When AuSc6Se5 [C2/m] is calculated with r2SCAN, the free-carrier plasma frequency is 2.25 eV, the √⟨v_F²⟩ is 3.51 ×10⁵ m/s, the ρλ is 35.6 ×10⁻¹⁶ Ω m², the ħω_p,min is 2.15 eV, the maximum plasma energy ħω_p is 2.38 eV and the best-axis ρλ is 31.6 ×10⁻¹⁶ Ω m².
When C3HI2NS [P21/c] is calculated with r2SCAN + SOC, the SOC-induced valence-band spin splitting is 0.00 meV, the spin-splitting coefficient α_VB is 0.00 eV Å, the spin-orbit-induced spin splitting in the conduction band is 0.00 meV and the conduction-band spin-splitting constant α is 0.00 eV Å.